First-principles data

With PET-OMat-S (machine-learned potential), we obtain for Ni7As2Te (I4/mmm) a lowest ω_opt(Γ) (< 0 if imaginary) of 82.92 cm^-1. Calculations on CdCoOS (P4/nmm) with DFT (r2SCAN) (remark: doubtful) yield a lowest ω_opt(Γ) (< 0 if imaginary) of -751.3 cm^-1. With DFT (PBEsol), we obtain for TaRh (P4/mmm) a lowest ω_opt(Γ) (< 0 if imaginary) of 139.1 cm^-1. With PET-OMAD-S (machine-learned potential), we obtain for SnGeBi2Se5 (Cm) a lowest ω_opt(Γ) (< 0 if imaginary) of -72.96 cm^-1. Calculations on Cd2Zn3STe4 (R3m) with Stillinger-Weber (force field) yield a lowest ω_opt(Γ) (< 0 if imaginary) of 32.80 cm^-1. Calculations on MgYNiCu (F-43m) with DFT (PBEsol) yield a lowest ω_opt(Γ) (< 0 if imaginary) of 86.64 cm^-1. Calculations on Y3Ag2Al (P-3m1) with PET-OMat-S (machine-learned potential) yield a lowest ω_opt(Γ) (< 0 if imaginary) of 55.75 cm^-1. With MACE-MPA-0 (machine-learned potential), we obtain for NbRu4CuAl4 (Amm2) a lowest ω_opt(Γ) (< 0 if imaginary) of 82.15 cm^-1. With PET-OMat-S (machine-learned potential), we obtain for CdSnAsSb (R3m) a lowest ω_opt(Γ) (< 0 if imaginary) of 33.69 cm^-1. With DFT (PBEsol), we obtain for Ti2Ta5 (I4/mmm) a lowest ω_opt(Γ) (< 0 if imaginary) of 52.75 cm^-1. With EAM (force field), we obtain for Ti2PtCuAl2 (P-6m2) a lowest ω_opt(Γ) (< 0 if imaginary) of -50.83 cm^-1. Calculations on Ti2MoSb (P4/mmm) with PET-OMat-S (machine-learned potential) yield a lowest ω_opt(Γ) (< 0 if imaginary) of 132.1 cm^-1. With DFT (PBEsol), we obtain for Ca2AgIn (Pmma) a lowest ω_opt(Γ) (< 0 if imaginary) of 26.32 cm^-1. With PET-OMAD-S+D3(BJ) (machine-learned potential), we obtain for In6TeS2Se3 (Cm) a lowest ω_opt(Γ) (< 0 if imaginary) of 29.98 cm^-1. With DFT (PBEsol), we obtain for Ca2BiSb (R3m) a lowest ω_opt(Γ) (< 0 if imaginary) of 69.14 cm^-1. Calculations on CuGaSTe (Cc) with MACE-MPA-0 (machine-learned potential) yield a lowest ω_opt(Γ) (< 0 if imaginary) of 64.25 cm^-1.